First-principles data

clean Mo(110), reaction [C4H9S]* + TaCl5 → Cl* + [C4H9S]TaCl4* at a full inhibitor layer of butanethiol (bound by BuSH → C4H9S* + ½ H2; 5.9 per nm²), less one molecule per cell,, 1.54 nm² supercell by r2SCAN+rVV10 (remark: not checked against measurements; other bonds change too; the separated products may be too high) → energy of the separated products relative to the separated reactants 1.61 eV
surface reaction Ru(CH<sub>3</sub>)* + H* = Ru* + CH<sub>4</sub>* on the (0001) facet of Ru by rev-vdW-DF2 (remark: this method puts whole depositions too far uphill) → reaction energy relative to isolated adsorbed species, without coadsorbate interactions 0.42 eV
amorphous HfO2 with 6.7 OH per nm², reaction [CH3O3S]* + HfCp(NMe2)3 → NMe2* + [CH3O3S]Hf(C5H5)(NMe2)2* (HfCp(NMe2)3 = (cyclopentadienyl)tris(dimethylamido)hafnium) at a full inhibitor layer of methanesulfonic acid (bound by MeSO3H + OH* → CH3SO3* + H2O; 4.2 per nm²), 1.19 nm² cell by rev-vdW-DF2//r2SCAN+rVV10 (remark: not checked against measurements; in the adsorbed product the ligand only bridges to the surface; one patch of a glass that a learned potential made; other bonds change too) → reaction energy before product desorption, relative to the separated reactants -0.03 eV
*CHCCCHCHC → *CCHCHCCC + *H on the Al/Ir-terminated IrAl(110) facet by rev-vdW-DF2 (remark: not checked against measurements) → reaction energy relative to isolated adsorbed species, without coadsorbate interactions -0.11 eV
CH<sub>3</sub>I* ⟶ CH<sub>3</sub>* + I* at the Ni-terminated (100) facet of δ-phase Ni<sub>2</sub>Si (lattice constants b < a < c) by RPBE//rev-vdW-DF2 (remark: not checked against measurements) → reaction energy relative to isolated adsorbed species, without coadsorbate interactions -1.08 eV
elementary step SiHOH* + * → OH* + SiH* on tetragonal MoSi<sub>2</sub>(112) with Si termination by optB88-vdW//rev-vdW-DF2 (remark: not checked against measurements; the surface itself rearranges) → reaction energy relative to isolated adsorbed species, without coadsorbate interactions -0.22 eV
Si(100)-(2×1) with H-Si-Si-H surface dimers (one H per dimer atom), reaction Si-H* + Ru(EtCp)(dmpd) → Si-Ru(dmpd)* + EtCpH (with further changes of bonds; Ru(EtCp)(dmpd) = (2,4-dimethylpentadienyl)(ethylcyclopentadienyl)ruthenium), 1.18 nm² supercell by HSE06-D3(BJ)//r2SCAN+rVV10 (remark: not checked against measurements; other bonds change too) → energy of the separated products relative to the separated reactants 0.48 eV, product desorption energy 0.21 eV
bare Cu(111), reaction [C5HF6O2]* + Hf(NMe2)4 → NMe2* + [C5HF6O2]Hf(NMe2)3* (Hf(NMe2)4 = tetrakis(dimethylamido)hafnium) at a full inhibitor layer of hexafluoroacetylacetone (enol) (bound by Hhfac → C5HO2F6* + ½ H2; 2.7 per nm²), less one molecule per cell,, 1.48 nm² cell by r2SCAN+rVV10 (remark: not checked against measurements) → reaction energy before product desorption, relative to the separated reactants -1.24 eV